Computed values

1. Ga2CS [I-42d, no. 122], -2.4% (100) biaxial strain: r2SCAN (remark: without LO-TO splitting) highest optical phonon frequency at Γ 723 cm⁻¹
2. Zr2Cr3Ir [R-3m, no. 166], lattice parameters set to Zr2V3Ir values: SevenNet-l3i5 (machine-learned potential) (remark: without LO-TO splitting) highest optical phonon frequency at Γ 268 cm⁻¹
3. Sr2CdBr6 [P-31m], at 1.5 GPa: HSE06+D3 (remark: without LO-TO splitting) highest optical phonon frequency at Γ 165 cm⁻¹
4. SrThBr6 [R-3, no. 148], +1% (0001) biaxial strain: PBEsol (remark: without LO-TO splitting) highest optical phonon frequency at Γ 186 cm⁻¹
5. VCo3Al2 [P4/mmm, no. 123]: PET-OMat-S (machine-learned potential) (remark: without LO-TO splitting) highest optical phonon frequency at Γ 359 cm⁻¹
6. Ba2Ag3Ga [Pmm2, no. 25]: MACE-MPA-0 (machine-learned potential) (remark: without LO-TO splitting) highest optical phonon frequency at Γ 141 cm⁻¹
7. Cd4HgSe2Te3 [R3m, no. 160]: PBEsol (remark: without LO-TO splitting) highest optical phonon frequency at Γ 182 cm⁻¹
8. PtNi2Ga3 [P4/mmm]: BEEF-vdW (remark: without LO-TO splitting) highest optical phonon frequency at Γ 204 cm⁻¹
9. Cu2SnSiO6 [Pmm2, no. 25], applied [100]–[010] shear of +0.75%: HSE06 (remark: not the ground state; without LO-TO splitting) highest optical phonon frequency at Γ 1006 cm⁻¹
10. ZrTiS6 [Pm, no. 6]: r2SCAN+D3(BJ) (remark: without LO-TO splitting) highest optical phonon frequency at Γ 576 cm⁻¹
11. CsAgSnCl6 [P312, no. 149]: PBEsol (remark: without LO-TO splitting) highest optical phonon frequency at Γ 289 cm⁻¹
12. RbKNaRhH6 [P3m1, no. 156]: PBEsol (remark: without LO-TO splitting) highest optical phonon frequency at Γ 1840 cm⁻¹